First-principles data

[GGA-PBEsol] lone Ag ad-atom directly on InP(110), with no layer in between (remark: the same calculation in r2SCAN+rVV10 missed its lab check on barriers): hopping diffusion barrier in the easiest direction = 0.232 eV, hopping diffusion barrier in the second easiest direction = 0.843 eV
[r2SCAN+rVV10] isolated W adatom on Hf(0001) (remark: this method missed its lab check on barriers; functionals disagree on its spin; the slab's magnetism may be an artefact): hopping diffusion barrier in the easiest direction = 0.091 eV
[RPBE] single Ag atom adsorbed on Mo(110) at a biaxial strain of −3% (remark: not checked against measurements): hopping diffusion barrier in the easiest direction = 0.131 eV
[RPBE] isolated In adatom on Zn(0001) (remark: the same calculation in r2SCAN+rVV10 missed its lab check on barriers): hopping diffusion barrier in the easiest direction = 0.013 eV
[r2SCAN+rVV10 in VASP] a single Pd adatom on monolayer WSe2 (remark: this method missed its lab check on barriers): hopping diffusion barrier in the easiest direction = 0.336 eV
[r2SCAN+rVV10] single W adatom on F-terminated Si(111) (one F per surface Si atom) (remark: this method missed its lab check on barriers; the search for paths was incomplete; a lower site may have been missed; the adatom is metastable, as it's lower once it enters or rearranges the surface; it may sink or react before it hops; assumes that the spin changes freely along the path; an idealized termination): hopping diffusion barrier in the easiest direction = 1.448 eV
[rev-vdW-DF2] lone Fe ad-atom directly on InAs(110), with no layer in between (remark: the same calculation in r2SCAN+rVV10 missed its lab check on barriers; the adatom is metastable, as it's lower once it enters or rearranges the surface; it may sink or react before it hops; it lies within the top layers, so is no ordinary adatom; assumes that the spin changes freely along the path; functionals disagree on its spin): hopping diffusion barrier in the easiest direction = 0.360 eV, hopping diffusion barrier in the second easiest direction = 1.188 eV
[RPBE] isolated Fe adatom on Os(0001) (remark: the same calculation in r2SCAN+rVV10 missed its lab check on barriers): hopping diffusion barrier in the easiest direction = 0.287 eV
[r2SCAN+rVV10] lone Zr ad-atom directly on RuAl(110), with no layer in between (remark: this method missed its lab check on barriers; the program warned about an electronic state; the slab's magnetism may be an artefact): hopping diffusion barrier in the easiest direction = 1.160 eV, hopping diffusion barrier in the second easiest direction = 1.172 eV
[GGA-PBEsol] isolated H adatom on a 1T-ZrS2 monolayer (remark: the same calculation in r2SCAN+rVV10 missed its lab check on barriers): hopping diffusion barrier in the easiest direction = 0.418 eV
[GGA-PBEsol] isolated Co adatom on Cu(111) whose top layer contains W at a fraction of 1/4 (remark: not checked against measurements; the adatom is metastable, as it's lower once it enters or rearranges the surface; it may sink or react before it hops; functionals disagree on its spin; the added element's arrangement is assumed): hopping diffusion barrier in the easiest direction = 0.318 eV, barrier for exchange with a surface atom = 0.614 eV
[RPBE] a single Si adatom on bare ZrN(100) (remark: the same calculation in r2SCAN+rVV10 missed its lab check on barriers; the program warned about an electronic state): hopping diffusion barrier in the easiest direction = 1.820 eV
[RPBE] a single Co adatom on Ru(0001) with Mg in a quarter of its top layer (remark: not checked against measurements; the added element's arrangement is assumed): hopping diffusion barrier in the easiest direction = 1.141 eV, barrier for exchange with a surface atom = 1.641 eV
[r2SCAN+rVV10] one antimony atom adsorbed on the bare (001) face of β-phase Mo2N (remark: this method missed its lab check on barriers; the slab's magnetism may be an artefact): hopping diffusion barrier in the easiest direction = 1.811 eV
[rev-vdW-DF2] N/α-quartz SiO2(0001) (single adatom, bare siloxane-terminated surface) (remark: the same calculation in r2SCAN+rVV10 missed its lab check on barriers; the adatom is metastable, as it's lower once it enters or rearranges the surface): hopping diffusion barrier in the easiest direction = 0.011 eV, hopping diffusion barrier in the second easiest direction = 0.016 eV
[GGA-PBEsol] lone Ge ad-atom directly on GaN(10-10), with no layer in between (remark: the same calculation in r2SCAN+rVV10 missed its lab check on barriers; the adatom is metastable, as it's lower once it enters or rearranges the surface): hopping diffusion barrier in the easiest direction = 0.482 eV, hopping diffusion barrier in the second easiest direction = 1.544 eV
[HSE06//r2SCAN+rVV10] isolated H adatom on a 1T-PtSe2 monolayer (remark: the same calculation in r2SCAN+rVV10 missed its lab check on barriers): hopping diffusion barrier in the easiest direction = 0.580 eV
[r2SCAN+rVV10] isolated Pd atom on 2×1-reconstructed Ge(100) with each dimer atom capped by one H (remark: this method missed its lab check on barriers; the adatom is metastable, as it's lower once it enters or rearranges the surface; it may sink or react before it hops): hopping diffusion barrier in the easiest direction = 0.621 eV, hopping diffusion barrier in the second easiest direction = 0.814 eV
[r2SCAN+rVV10] isolated Ag adatom on a 1T-HfSe2 monolayer (remark: this method missed its lab check on barriers; may depend on the cell and k-mesh): hopping diffusion barrier in the easiest direction = 0.216 eV
[RPBE] a single Pb adatom on Fe(100) (remark: the same calculation in r2SCAN+rVV10 missed its lab check on barriers): hopping diffusion barrier in the easiest direction = 0.381 eV, barrier for exchange with a surface atom = 0.793 eV
[rev-vdW-DF2] a single In adatom on monolayer MoSe2 (remark: the same calculation in r2SCAN+rVV10 missed its lab check on barriers; the program warned about an electronic state): hopping diffusion barrier in the easiest direction = 0.086 eV
[RPBE] a single Pt adatom on θ-TaN(0001), with a full layer of NH in the places of the next N (remark: the same calculation in r2SCAN+rVV10 missed its lab check on barriers; an idealized termination): hopping diffusion barrier in the easiest direction = 0.356 eV
[r2SCAN+rVV10] isolated Mg adatom on Ir(100) (remark: this method missed its lab check on barriers): hopping diffusion barrier in the easiest direction = 0.661 eV
[r2SCAN+rVV10] Ir/Al(111) (single adatom, 1.5% biaxial tensile strain) (remark: not checked against measurements; the adatom is metastable, as it's lower once it enters or rearranges the surface; it's partly embedded in the top layer): hopping diffusion barrier in the easiest direction = 0.299 eV, barrier for exchange with a surface atom = 0.019 eV